Calculated properties

YRu2P2 (I4/mmm) was studied in GGA-PBE, where its density of states within about 0.2 eV of the Fermi level equals 0.377 states/eV per atom.
Within LDA, CdGeNBi (P3m1) is found to have a density of states within about 0.2 eV of the Fermi level of 0.185 states/eV per atom and a mean Fermi velocity of 3.518 10⁵ m/s.